Computed values

formula, space group, system, theory, result
CaCl2-type calcium bromide, Pnnm, "+2.4% biaxial strain in the (100) plane, other dimensions held", MACE-MPA-0 (machine-learned potential), min. optical phonon freq. at Γ (imag. as negative) 24.11 1/cm
Y2PTe2Se, P-3m1, -, MACE-MPA-0 (machine-learned potential), min. optical phonon freq. at Γ (imag. as negative) 57.86 1/cm
RuCoNiSi6, P3m1, -, MACE-MPA-0 (machine-learned potential), bulk modulus B 168 GPa
CTiO4, I41/amd, -, MACE-MPA-0 (machine-learned potential), polycrystalline shear modulus in the Voigt-Reuss-Hill approximation 106.1 GPa; Hill Young's modulus EH 267.7 GPa